DFT results

## Ta₃NbO₁₀ in Pm, ε_biax = -3.6% in the (001) plane, all other strains zero
PBEsol results
calculated bandgap: 2.17 eV

## Sr2TiSnO6 in P4/mbm
PBEsol results
formation energy per atom: -2.80 eV atom⁻¹

## K₄ZnP₂ in R3̄m, +3% (0001) biaxial strain
PBEsol results
minimum optical phonon frequency ω_min at the Γ point (imaginary modes negative): 46.89 cm^-1

## SiTe₃S in Cm, lattice parameters set to GeTe₃S values
r²SCAN results
remark: doubtful: so small a gap may close between the k-points
calculated bandgap: 0.04 eV

## B2 AuZn in Pm3̄m, ε_biax = -3.6% in the (001) plane, all other strains zero
SevenNet-0 (machine-learned potential) results
minimum optical phonon frequency ω_min at the Γ point (imaginary modes negative): 129.3 cm^-1

## rock-salt NaF in Fm-3m
PBE+D3 results
calculated bandgap: 6.21 eV
expt.: band gap = 12.0 eV (NaCl structure, approximate value)

## Mo₄HgPb in C2/m, P = 12 GPa
PBEsol results
atomic volume: 16.3 Å3/atom

## titanium orthosilicate (TiSiO₄) in Cmmm, +1.6% (010) biaxial strain
PBE results
a: 6.396 angstrom
lattice constant b: 6.343 angstrom
length of lattice vector c: 2.850 angstrom
ρ_calc: 4.019 g/cm3
average nearest-neighbour interatomic distance: 1.864 angstrom
shortest O–neighbor distance in the first coordination shell: 1.834 angstrom

## tau-boride Ni₂₁B₆Sb₂
PBE results
net magnetization: 0.00 μB/atom

## Na₂H₂BiI in Pm
PBE results
remark: doubtful
reciprocal of the direction-averaged inverse hole effective mass: 0.686 mₑ

## Hg3Zn in Fm-3m
PET-OMat-S (machine-learned potential) results
formation energy per atom: 0.12 eV atom⁻¹

## Ga₄B₂N₃As₃ in Cm
PET-MAD-S 1.6 (machine-learned potential) results
formation energy per atom: 0.00 eV atom⁻¹